Simulation summary

1. orthorhombic MgCs2Si [Cmcm]: DFT (r2SCAN) electron effective mass m* 0.45 m_e
2. orthorhombic SnPbS2 [Amm2], using the PbSnSe2 cell parameters: hybrid DFT (HSE06) electron effective mass m* 0.19 m_e
3. orthorhombic ZnBa2O3 [Immm], uniaxial [100] strain of +2%, laterally clamped: GLLB-SC electron effective mass m* 0.49 m_e
4. trigonal Bi2CN2O2 [P-3m1]: DFT-LDA electron effective mass m* 0.67 m_e